Computed values

Calculations on WC-type ZrSe with r2SCAN+rVV10 yield an average voltage vs. Li down to 0.05 V of 0.54 V, a Li storage capacity down to 0.05 V of 315 mAh/g and a volume expansion on discharge to 0.05 V vs. Li metal of 92 %.
Calculations on Nb2 O6 Sc1 (space group P21/c) with r²SCAN yield an average voltage vs. Li down to 0.05 V of 0.92 V, a Li storage capacity down to 0.05 V of 738 mAh/g and a volume expansion on discharge to 0.05 V vs. Li metal of 61 %.
With r²SCAN, we obtain for Cu4 Mn1 S4 (space group P-43m) an average voltage vs. Li down to 0.05 V of 1.47 V, a Li storage capacity down to 0.05 V of 597 mAh/g and a volume expansion on discharge to 0.05 V vs. Li metal of 78 %.
With r²SCAN, we obtain for MoP (space group P-6m2) an average voltage vs. Li down to 0.05 V of 0.59 V, a Li storage capacity down to 0.05 V of 633 mAh/g and a volume expansion on discharge to 0.05 V vs. Li metal of 157 %.